crystal	system	theory	remark	total ionisation cross section σ_ion for 50 eV electrons [Å²]	total ionisation cross section σ_ion for 70 eV electrons [Å²]	total ionisation cross section σ_ion for 100 eV electrons [Å²]	total ionisation cross section σ_ion for 200 eV electrons [Å²]	total ionisation cross section σ_ion for 500 eV electrons [Å²]	total ionisation cross section σ_ion for 1000 eV electrons [Å²]
gaseous Ru(EtCp)Et	name: ethyl(ethylcyclopentadienyl)ruthenium	binary-encounter-Bethe (BEB) theory on G0W0 levels//ωB97X-D3(BJ)	not checked against measurements	31.7	33.0	31.7	24.9	14.5	8.74
gaseous FeBr(CO)2	name: bromodicarbonyliron	binary-encounter-Bethe (BEB) theory on G0W0 levels//ωB97X-D3(BJ)	not checked against measurements; a ground state's spin is unsure	12.8	13.9	13.9	11.7	7.36	4.60
gaseous Mg(OEt)	name: ethoxomagnesium	binary-encounter-Bethe (BEB) theory on G0W0 levels//ωB97X-D3(BJ)	not checked against measurements	11.1	11.4	10.9	8.45	4.89	2.95
gaseous B(OiPr)2	name: diisopropoxoboron	binary-encounter-Bethe (BEB) theory on G0W0 levels//ωB97X-D3(BJ)	not checked against measurements	20.8	22.4	22.0	17.7	10.5	6.37
gaseous TaFCl3	name: trichlorofluorotantalum	binary-encounter-Bethe (BEB) theory on G0W0 levels//ωB97X-D3(BJ)	not checked against measurements	14.6	15.4	15.0	12.0	7.04	4.27
gaseous Hf(NMe2)3(NEtMe)	name: tris(dimethylamido)(ethylmethylamido)hafnium	binary-encounter-Bethe (BEB) theory on G0W0 levels//ωB97X-D3(BJ)	not checked against measurements	41.7	43.8	42.3	33.3	19.4	11.7
gaseous B(PH3)	name: (phosphine)boron	binary-encounter-Bethe (BEB) theory on G0W0 levels//ωB97X-D3(BJ)	not checked against measurements; a ground state's spin is unsure	7.99	7.89	7.24	5.28	2.91	1.72
gaseous ZrCl	name: zirconium monochloride	binary-encounter-Bethe (BEB) theory on G0W0 levels//ωB97X-D3(BJ)	not checked against measurements; a ground state's spin is unsure	10.7	10.5	9.73	7.25	4.07	2.42